First-principles data

compound	space group	system	functional	remark	result
cubic AlSb	No. 216	knocked-on aluminum atom, bonded to 4 Sb, 144-atom cell at 0 K, kicked along [-1 0.15 0.55], 46° from pointing at a bonded neighbour, on a line that passes 1.2 Å from the Sb atom 5.0 Å ahead, one trajectory after a recoil of 20.6 eV	r2SCAN	not checked against measurements	potential energy over the perfect crystal's (at the trajectory's highest frame) 17.61 eV
BN	-	knocked-on boron atom, hexagonal BN structure, bonded to 3 N, 192-atom cell at 0 K, at r2SCAN+rVV10's lattice, kicked about 3° off [11-20], 33° from pointing at a bonded neighbour, on a line that passes 0.1 Å from the B atom 2.5 Å ahead, one trajectory after a recoil of 81 eV	r²SCAN molecular dynamics	-	potential energy over the perfect crystal's (at 2.08 fs) 15.96 eV; potential energy over the perfect crystal's (at 3.02 fs) 18.51 eV; potential energy over the perfect crystal's (at 4.75 fs) 21.45 eV; potential energy over the perfect crystal's (at 7.01 fs) 42.11 eV; potential energy over the perfect crystal's (at 10.06 fs) 32.86 eV; potential energy over the perfect crystal's (at 15.5 fs) 43.47 eV
Sb₂Te₃	-	knocked-on tellurium atom, tetradymite structure, bonded to 3 Sb, 140-atom cell at 0 K, at r2SCAN+rVV10's lattice, kicked about 3° off the line of one of its bonds, towards that neighbour, 3° from pointing at a bonded neighbour, 53° from the c axis, on a line that passes 0.2 Å from the Sb atom 3.0 Å ahead, one trajectory after a recoil of 35.7 eV	r²SCAN molecular dynamics	-	potential energy over the perfect crystal's (at 7.45 fs) 1.13 eV; potential energy over the perfect crystal's (at 10.58 fs) 3.07 eV; potential energy over the perfect crystal's (at 15.55 fs) 9.88 eV; potential energy over the perfect crystal's (at 24.78 fs) 16.88 eV; potential energy over the perfect crystal's (at 34.33 fs) 7.00 eV; potential energy over the perfect crystal's (at 53.32 fs) 12.78 eV
hexagonal GaN	No. 186	knocked-on nitrogen atom, wurtzite structure, bonded to 4 Ga, 192-atom cell at 0 K, kicked about 3° off the line of one of its bonds, towards that neighbour, 3° from pointing at a bonded neighbour, 71° from the c axis, on a line that passes 0.1 Å from the Ga atom 1.9 Å ahead, one trajectory after a recoil of 29.7 eV	HSE06 on r²SCAN geometries	not checked against measurements	potential energy over the perfect crystal's (at the trajectory's highest frame) 25.46 eV
InGaZnO₄	-	knocked-on oxygen atom, layered, Ga/Zn-ordered structure, axes b < a < c, bonded to 1 Ga and 3 In, 182-atom cell at 0 K, kicked about 3° off [010], 43° from pointing at a bonded neighbour, on a line that passes 0.2 Å from the O atom 3.3 Å ahead, one trajectory after a recoil of 15.7 eV	PBEsol on r²SCAN geometries	not checked against measurements; may be off, as a trajectory didn't conserve energy well; may depend on the k-points and the cell's size	potential energy over the perfect crystal's (at the trajectory's highest frame) 10.57 eV
WS₂	-	knocked-on tungsten atom, 2H polytype, bonded to 6 S, 150-atom cell at 0 K, at r2SCAN+rVV10's lattice, kicked along [0.69 0.31 -1 -0.51], 31° from pointing at a bonded neighbour, on a line that passes 1.2 Å from the S atom 2.1 Å ahead, one trajectory after a recoil of 17.2 eV	r²SCAN molecular dynamics	-	potential energy over the perfect crystal's (at 96.65 fs) 12.47 eV; potential energy over the perfect crystal's (at 141.95 fs) 13.91 eV; potential energy over the perfect crystal's (at 210.62 fs) 13.85 eV; potential energy over the perfect crystal's (at 312.8 fs) 12.91 eV; potential energy over the perfect crystal's (at 469.61 fs) 12.30 eV; potential energy over the perfect crystal's (at 707.58 fs) 12.07 eV
hexagonal SiC	No. 186	knocked-on carbon atom, 4H polytype, on one of the polytype's inequivalent sites, bonded to 4 Si, 192-atom cell at 0 K, kicked along [-1 0.52 0.48 0.73], 45° from pointing at a bonded neighbour, on a line that passes 0.9 Å from the Si atom 4.3 Å ahead, one trajectory after a recoil of 27.1 eV	HSE06 on r²SCAN geometries	not checked against measurements	potential energy over the perfect crystal's (at the trajectory's highest frame) 23.12 eV
cubic InP	No. 216	knocked-on phosphorus atom, bonded to 4 In, 144-atom cell at 0 K, kicked along [0.17 -1 0.01], 48° from pointing at a bonded neighbour, on a line that passes 1.7 Å from the In atom 4.6 Å ahead, one trajectory after a recoil of 15.7 eV	r²SCAN molecular dynamics	-	potential energy over the perfect crystal's (at 435.08 fs) 10.26 eV; potential energy over the perfect crystal's (at 653.93 fs) 10.09 eV; potential energy over the perfect crystal's (at 977.42 fs) 8.73 eV
Si2N2O	-	recoiling N atom, sinoite structure, axes c < b < a, bonded to 3 Si, 200-atom cell at 0 K, kicked about 3° off [010], 26° from pointing at a bonded neighbour, on a line that passes 0.6 Å from the N atom 2.8 Å ahead, one trajectory after a recoil of 27.1 eV	RPBE on r²SCAN geometries	not checked against measurements	potential energy over the perfect crystal's (at the trajectory's highest frame) 19.06 eV
WSe₂	-	knocked-on tungsten atom, 2H polytype, bonded to 6 Se, 150-atom cell at 0 K, at r2SCAN+rVV10's lattice, kicked about 3° off the line of one of its bonds, towards that neighbour, 3° from pointing at a bonded neighbour, 131° from the c axis, on a line that passes 0.1 Å from the Se atom 2.5 Å ahead, one trajectory after a recoil of 17.2 eV	HSE06 on r²SCAN geometries	not checked against measurements	potential energy over the perfect crystal's (at the trajectory's highest frame) 15.65 eV
cubic GaSb	No. 216	knocked-on gallium atom, bonded to 4 Sb, 144-atom cell at 0 K, kicked about 3° off [110], 38° from pointing at a bonded neighbour, on a line that passes 0.2 Å from the Ga atom 4.3 Å ahead, one trajectory after a recoil of 8.29 eV	r2SCAN	not checked against measurements	potential energy over the perfect crystal's (at the trajectory's highest frame) 7.29 eV
InGaAs₂	-	knocked-on gallium atom, CuAu-ordered zinc blende structure, bonded to 4 As, 144-atom cell at 0 K, kicked about 3° off [-1-1-1], 68° from pointing at a bonded neighbour, on a line that passes 2.2 Å from the In atom 3.5 Å ahead, one trajectory after a recoil of 7.57 eV	HSE06 on r²SCAN geometries	not checked against measurements	potential energy over the perfect crystal's (at the trajectory's highest frame) 6.78 eV